Simulation summary

According to r2SCAN+rVV10, the reaction Mo(cht)(CO)3 → Mo(cht)(CO)2* + CO* (and then CO leaves to the gas; Mo(cht)(CO)3 = tricarbonyl(cycloheptatriene)molybdenum) at a full inhibitor layer of bis(dimethylamino)dimethylsilane (bound by SiMe2(NMe2)2 → SiC4H12N* + C2H6N*; 1.1 per nm²), less one molecule per cell, on clean (100)-oriented TiN surface (slab cell with a surface area of 1.78 nm²) (remark: a spectator ligand has slipped on or left its metal) has a r‡(Mo–C) for the reacting atoms of 2.26 Å, a r‡(Mo–N) for the reacting atoms of 2.12 Å and a r‡(C–Ti) for the reacting atoms of 2.27 Å.

At the r2SCAN+rVV10 level, the reaction Mo(CO)6 → Mo(CO)5* + CO* at a full inhibitor layer of diethyl sulfide (bound by Et2S → C2H5S* + C2H5*; 2.6 per nm²) on clean Mo(110) surface (slab cell with a surface area of 1.54 nm²) (remark: other bonds change too; the inhibitors move aside, over an unknown barrier) shows a shorter reacting Mo-C distance at the transition state of 1.96 Å, a transition-state Mo-C distance of the reacting pairs, longer of the two of 2.85 Å and a Mo–Mo distance at the reaction center in the transition-state structure of 3.09 Å.